Within r2SCAN+rVV10, K₂Li₂UTe₄ (space group C2/m) is found to have an average Bader volume per K atom of 23.1 Å3, an average Bader volume per Li atom of 3.9 Å3, an average Bader volume per U atom of 22.9 Å3 and an average Bader volume per Te atom of 52.3 Å3.